At the r2SCAN+D4 level, AuPS2 in Pm shows a cell volume per atom of 22 Å³/atom.

At the DFT-r2SCAN level, Zr2CuAs4 in P-4m2 (+0.75% equibiaxial strain in (001)) shows a wavenumber of the lowest-lying optical phonon at the Brillouin zone centre (negative if imaginary) of 82.76 cm⁻¹.